{"formula": "pair of neutral K and Pt atoms in vacuum", "case": "different orbitals for different spins, lowest state found", "xc": "scalar-relativistic r²SCAN", "expectation value of S² at a separation of 1.3 Å": 0.76, "expectation value of S² at a separation of 1.4 Å": 0.76, "expectation value of S² at a separation of 1.5 Å": 0.76, "expectation value of S² at a separation of 1.6 Å": 0.76, "expectation value of S² at a separation of 1.8 Å": 0.76, "expectation value of S² at a separation of 2 Å": 0.76}
{"formula": "gaseous Mo(CO)2(PH3)", "case": "name: dicarbonyl(phosphine)molybdenum", "xc": "ωB97X-D3(BJ)", "charge on the Mo atom from Hirshfeld population analysis (HPA) [e]": 0.39, "net Hirshfeld charge of each carbonyl (CO) ligand [e]": -0.24, "Hirshfeld (stockholder) charge on the phosphane ligand [e]": 0.09}
{"formula": "TiSi2", "sg": "Fddd", "case": "S on Si's site, with a the shortest axis and c the longest", "xc": "r2SCAN meta-GGA", "ΔV_rel, 192-site supercell [Å^3]": -0.7, "nearest defect atom–Ti distance [Å]": 2.48, "Bader charge on the S point-defect atom [e]": -1.15}
{"formula": "gas-phase reaction Sc(Me-amd)3 → Sc(Me-amd)2 + Me-amd", "case": "Me-amd: N,N'-dimethylacetamidinate", "xc": "r²SCAN-D4//PBE0-D3(BJ)", "remark": "not checked against measurements", "ΔHr(T = 298 K) [kJ mol⁻¹]": 430.5}
{"formula": "monoclinic HfO2", "sg": "P21/c", "case": "N on O's site, on the O site with 3 Hf neighbours at a mean 2.08 Å, net spin 1 μB at charge 0 and 0 μB at charge -1, in a metastable form at charge -1", "xc": "DD-r²SCAN", "remark": "one charge is never the lowest (negative U); such barriers missed their lab check, and real ones can be far lower", "classical electron capture barrier at charge 0 from the configuration coordinate diagram [eV]": 1.62, "Marcus barrier height for electron trapping at the defect with charge 0 [eV]": 1.45}
{"formula": "ZrO2 (polar orthorhombic Pca2₁) doped with Ni on 3.12% of the cation sublattice and charge-balanced by vacancies on 1.56% of O sites", "case": "cell and ions relaxed to zero stress, single Zr31NiO63 SQS cell, single-domain state, 1 along the long axis, 3 along P measured from the fluorite phase", "xc": "r²SCAN+rVV10", "remark": "not checked against measurements", "d33 piezoelectric coefficient [pm/V]": -2.3, "d31 piezoelectric coefficient [pm/V]": -2.2, "d32 piezoelectric coefficient [pm/V]": -3.1, "d15 piezoelectric coefficient [pm/V]": -2.8, "d24 piezoelectric coefficient [pm/V]": 8.5, "film piezoelectric modulus d33,f under substrate clamping, along c [pm/V]": -3.98}
{"formula": "the gas-phase dissociation MoCl5(NHtBu)⁻ (in loosely held pieces) → MoCl5 + NHtBu⁻", "xc": "ωB97M-V//ωB97X-D3(BJ)", "remark": "not checked against measurements; far from the other functionals", "0 K dissociation energy [eV]": 5.82}
{"formula": "amorphous HfO2 on monolayer MoS2", "case": "Hf atom (bonded to 5 O at 1.93 to 2.42 Å and 1 S at 2.92 Å; 1.4 Å into the amorphous HfO2 from the interface) in a stack", "xc": "PBEsol ΔSCF on HSE06+D3(BJ) geometries", "remark": "atoms' shifts narrowly missed their lab check; one small model of the interface; the frozen core made Hf's shifts 21% too large in test molecules", "Hf 4f XPS peak shift towards higher binding energy from the average position inside the amorphous HfO2 [eV]": -0.17, "initial-state Hf 4f core-level shift with respect to the average line position inside the a-HfO2 [eV]": -0.14, "total minus initial-state Hf 4f core-level shift (both relative to the mean line inside the amorphous HfO2) [eV]": -0.03}
{"formula": "elementary step CCCCC* → CCC* + C2* on Si-terminated IrSi(011) (b < a < c setting)", "xc": "harmonic transition-state theory on RPBE//rev-vdW-DF2", "log10(k1/s⁻¹), forward step, T = 200 °C": -2.7, "log10(k1/s⁻¹), forward step, T = 300 °C": -0.1, "log10(k1/s⁻¹), forward step, T = 400 °C": 1.8, "log10 of the site-normalized backward rate constant in s⁻¹ at unit coverages, 300 °C": 4.3}
{"formula": "electron-induced loss of a singly charged chlorine cation from gas-phase IrFCl leaving neutral IrF and 2 free electrons", "xc": "PBE0-D3(BJ)//ωB97X-D3(BJ)", "remark": "not checked against measurements; includes a large, rough spin-orbit shift", "thermochemical reaction threshold ΔE(0 K) [eV]": 17.12}
{"formula": "NiCp2 adsorbed on Si(100)-(2×1), with one H on each dimer atom", "case": "non-dissociative adsorption, θ = 0.85 nm⁻²", "xc": "RPBE-D3//r²SCAN+rVV10", "remark": "not checked against measurements; at best metastable, as a reacted form is lower in r2SCAN+rVV10", "adsorption energy, defined as E(adsorbate/surface) − E(surface) − E(free adsorbate) [eV]": -0.46}
{"formula": "amorphous In-Ga-O with In:Ga = 3:1", "case": "O atom (bonded to 2 In and 1 Ga at 1.83 to 2.19 Å), quenched, defect-free, sample ID 1", "xc": "HSE06 on r²SCAN geometries", "remark": "such values missed their lab check; a learned potential made the glass", "¹⁷O quadrupolar coupling constant C_Q [MHz]": 5.07}
{"formula": "the gas-phase dissociative electron attachment e⁻ + Ge(NHMe)4 → Ge(NHMe)3 + NHMe⁻", "xc": "B2GP-PLYP-D3(BJ)//ωB97X-D3(BJ)", "remark": "not checked against measurements", "thermochemical reaction threshold ΔE(0 K) [eV]": 3.08}
{"formula": "Si(OMe)4 adsorbed on hydroxylated α-Al2O3(0001), with 15.3 bridging OH per nm²", "case": "non-dissociative adsorption, θ = 0.73 nm⁻²", "xc": "r²SCAN+rVV10", "q_ads (Bader, net) [e]": 0.00, "VL shift upon adsorption [eV]": -0.39}
{"formula": "Ge–H bond cleavage by H2O in the GeH(SiH3)2–H cluster model of SiGe in aqueous solution", "case": "3 additional explicit water molecules, pure water, direct pathway without an adduct", "xc": "r²SCAN-D4/SMD//B3LYP-D4", "remark": "this method missed its lab check", "relative Gibbs energy of the pre-reactive complex (25 °C, separated reactants as zero) [kJ mol⁻¹]": 21.0, "activation free energy ΔG‡ for Ge–H scission with Ge–O bond formation and 4 H transfers at 25 °C (referenced to infinitely separated reactants) [kJ mol⁻¹]": 167.7, "relative Gibbs energy of the post-reaction complex (25 °C, separated reactants as zero) [kJ mol⁻¹]": 24.6}
{"formula": "the aqueous cleavage of the Si-N bond of Si(NH2)2F-NHSiH3 (a cluster model of silicon nitride) by water", "case": "3 further explicit waters, in pure water, an alternative to the lowest path found, associative path", "xc": "PBE0-D3(BJ)/SMD//B3LYP-D4", "remark": "this method missed its lab check; the vibrations don't confirm a saddle; ωB97M-V's Si-N barriers are far below those from measured etch rates", "effective activation Gibbs energy at 25 °C (maximum rise above the lowest preceding minimum, reactants included) [kJ mol⁻¹]": 51.1}
{"formula": "reaction Ta(N(CH3)2)2(NH3)* → Ta(HN(CH3)2)(N(CH3)2)(NH2)* on N-terminated ε-TaN(10-11)", "xc": "optB88-vdW//rev-vdW-DF2", "remark": "the same calculation in rev-vdW-DF2 missed its lab check", "activation barrier relative to the adsorbed reactant [eV]": 1.28}
{"formula": "the gas-phase reaction [Sr(OEt)2]2 → 2 Sr(OEt)2", "xc": "a collision-limit estimate on r²SCAN-D4//PBE0-D3(BJ)", "remark": "not checked against measurements", "upper-limit estimate of log10(k∞ / s⁻¹) at T = 200 °C": -5.9, "upper-limit estimate of log10(k∞ / s⁻¹) at T = 300 °C": -1.3, "upper-limit estimate of log10(k∞ / s⁻¹) at T = 400 °C": 2.0}
{"formula": "gas-phase reaction Sn(nBu)Cl3 → SnHCl3 + C4H8", "case": "C4H8: 1-butene", "xc": "transition-state theory on r²SCAN-D4//PBE0-D3(BJ)", "remark": "not checked against measurements", "log10 of the high-pressure-limit rate constant in s⁻¹ at 200 °C": -16.7, "log10 of the high-pressure-limit rate constant in s⁻¹ at 300 °C": -11.4, "log10 of the high-pressure-limit rate constant in s⁻¹ at 400 °C": -7.7}
{"formula": "CaZnPb", "sg": "P6_3/mmc", "case": "at the r2SCAN equilibrium geometry", "xc": "HSE06 + Boltzmann transport with a constant mean free path", "remark": "not checked against measurements", "transverse orbital magnetoresistance Δρ/ρ at Bλ = 100 T nm (averaged over three axes) [%]": 3.0, "transverse orbital magnetoresistance Δρ/ρ at Bλ = 1000 T nm (averaged over three axes) [%]": 140, "ordinary (orbital) longitudinal magnetoresistance averaged over three axes at a field–mean-free-path product of 100 T nm [%]": 0.59, "ordinary (orbital) longitudinal magnetoresistance averaged over three axes at a field–mean-free-path product of 1000 T nm [%]": 9.8}
{"formula": "gaseous RuCp(CO)2⁺", "case": "cation of: dicarbonyl(cyclopentadienyl)ruthenium", "xc": "ωB97M-V//ωB97X-D3(BJ)", "ground-state spin multiplicity (2S + 1)": 1}
{"formula": "hexagonal ZnO (P63mc) in which Ge substitutes for 1.39% of the Zn (dopant concentration 5.9×10²⁰ cm⁻³)", "case": "periodically doped with neutral impurities, r2SCAN cell parameters from before doping, excluding SOC", "xc": "LAK on r²SCAN geometries", "remark": "not checked against measurements", "root-mean-square matrix element for electron scattering by dopants, multiplied by the cell volume, at wavevector transfer 0.40 Å⁻¹ and 0.54 eV from the band edge [eV Å³]": 180}
{"formula": "TaN(001)/m-HfO2(001)/TaN(001) MIM structure", "case": "model's 14 Hf atoms bonded to six O in the monoclinic HfO2(001) in a stack", "xc": "PBEsol on r²SCAN geometries", "remark": "atoms' shifts narrowly missed their lab check; one small model of the interface; the stack has a lower, rebuilt form; the shift's zero is unsure by a few tenths of an eV; the frozen core made Hf's shifts 21% too large in test molecules", "mean initial-state Hf 4f chemical shift referenced to the average binding energy in monoclinic HfO2(001) between 3 and 5.5 Å from the metal [eV]": -0.12, "lower end of the range of initial-state Hf 4f binding-energy shifts, relative to the line averaged over the region of monoclinic HfO2(001) lying 3 to 5.5 Å from the metal [eV]": -0.93, "highest Hf 4f binding-energy shift in the initial-state approximation, referenced to the average 3–5.5 Å from the metal in monoclinic HfO2(001) [eV]": 0.59}
{"formula": "gaseous Hf(NHMe)4", "case": "name: tetrakis(methylamido)hafnium", "xc": "ωB97M-V without VV10//ωB97X-D3(BJ)", "remark": "not checked against measurements", "static electronic polarizability (αxx + αyy + αzz)/3 [Å^3]": 19.3}